First-principles data

| Crystal | Case | Functional | Remark | E_act (adsorbed reactants → TS) [eV] | E(TS) − E(separated reactants) [eV] | Reverse energy barrier from the product state before desorption [eV] |
|---|---|---|---|---|---|---|
| α-cristobalite SiO2(101) with 4.9 single silanols per nm² | reaction O-AlEt2* + H2O2 → O-AlEt(OOH)* + C2H6 (co-reactant's ligand exchange; following O-H* + AlEt3 → O-AlEt2* + C2H6; the grafted Al is bonded to one O and one OH of the surface), 1.63 nm² cell | HSE06-D3(BJ)//r2SCAN+rVV10 with a ωB97M-V cluster correction | r2SCAN+rVV10 missed its lab check on barriers | 0.97 | 0.11 | 1.40 |